DFT results

polar orthorhombic (Pca21) Hf0.75Zr0.25O2 with Ga on 12.5% of the cation sites and compensating vacancies on 3.12% of the O sites, stress-free, one quasi-random Hf21Zr7Ga4O62 cell
functional: r2SCAN+rVV10
ε$_r$^S (static, mean): 22.9
low-frequency dielectric constant along [100], the long axis, at constant strain: 19.1
static dielectric constant along b at fixed strain: 23.7
ε$_{cc}$(0) at fixed strain, c being the polar axis: 26.0

amorphous 3:1:2 indium-gallium-zinc oxide, Ga atom (bonded to 4 O; 3.55 Å from the defect) at an O vacancy with one H 4.4 Å away (charge -1; as H on metal; the missing O was bonded to 3 In; the metals nearest to the vacant site are In at 1.5 Å, In at 2.2 Å, Ga at 2.5 Å, In at 2.7 Å and In at 3.5 Å)
functional: HSE06 on r2SCAN geometries
remark: such values missed their lab check; a learned potential made the glass; it may ionize in a larger cell; metals trap two of the electrons, and in HSE06 such forms are almost never as stable as charge +1; includes a lasting rearrangement of the glass
quadrupole interaction constant C_Q of the ⁷¹Ga nucleus: -11.1 MHz

zircon-type HfSiO$_4$, pair made of an yttrium-on-hafnium substitution and the hydrogen interstitial (Y$_{Hf}$–H$_{i}$), charge -1, spin 1/2, about C1 symmetry, nucleus: Y with 8 O at 2.22 to 2.41 Å and 1 H at 2.71 Å, part of the defect, 2.71 Å from the atom with the most spin
functional: HSE06 hybrid DFT
remark: this charge is never the stable one; the isotropic part lacks core polarization
smallest-magnitude principal component of A(⁸⁹Y): 2.52 MHz
intermediate-magnitude principal value of the ⁸⁹Y hyperfine tensor: 2.57 MHz
largest-magnitude principal value of the ⁸⁹Y hyperfine tensor: 2.63 MHz

monoclinic HfO$_2$, pair made of a zirconium-on-hafnium substitution and a zirconium-on-hafnium substitution (ZrHf–ZrHf), charge -1, spin 1/2, about C1 symmetry, nucleus: Hf with 7 O at 2.05 to 2.24 Å, 3.43 Å from the atom with the most spin
functional: r2SCAN on HSE06 geometries
remark: hardly checked against measurements for such a metal; the isotropic part lacks core polarization
Hf-177 isotropic HFCC: 12.8 MHz
dipolar ¹⁷⁷Hf hyperfine coupling constant T (A∥ = a$_{iso}$ + 2T): -0.74 MHz

SiH$_2$Cl$_2$ on AlN(0001) with F:top-Al = 3:4, non-dissociative adsorption, θ = 1.00 nm⁻²
functional: r2SCAN+rVV10
remark: not checked against measurements; the slab has an unscreened polarization field; at best metastable, as a reacted form is lower in r2SCAN+rVV10; a bond of the surface opens
adsorption energy E$_{ads}$ (negative = exothermic): -1.59 eV

adsorbate-free wurtzite-type ZnO(10$\bar{1}$0), surface Zn atom (bonded to 3 O, and to N of the adsorbate; 0.3 Å above the adsorbate-free surface's top heavy atom) beside the adsorbed product of the step SiH3* → SiH2* + H* (earlier: SiH3(NiPr2) dissociates at its bond to NiPr2), adsorbed at an areal density of 0.75/nm²
functional: r2SCAN ΔSCF on r2SCAN+rVV10 geometries
remark: its lab check passed, but had no case like this; the product may have lower forms
Zn 2p3/2 relative binding energy (substrate line set to zero): 0.81 eV
initial-state term of ΔE$_B$(Zn 2p3/2) relative to the substrate line: 0.74 eV
ΔBE_final(Zn 2p3/2) vs. substrate peak: 0.07 eV

ZrSiO$_4$ in I4$_1$/amd, phosphorus-on-silicon substitution (PSi), net spin moment: 1 μB for charge 0, 0 μB for charge -1, metastable defect configuration for charge 0
functional: HISS
remark: one charge is never the lowest (negative U); it has rearranged away from the named sites; a lower electronic state was found; such values missed their lab check
Franck-Condon photoionization energy for electron release from charge -1: 5.16 eV
vertical photoluminescence energy for hole capture at charge -1: 2.25 eV

elementary step CH$_3$CH(CH$_3$)OH* → CH$_3$CH(CH$_2$)OH* + H* on CH$_2$CHCH$_2$-covered Mo(110) with 2.7 preadsorbed CH$_2$CHCH$_2$ per nm², supercell area of 1.12 nm²
functional: RPBE//rev-vdW-DF2
remark: any barrier to entering the layer is left out
apparent activation energy relative to the gas-phase reactant: 1.48 eV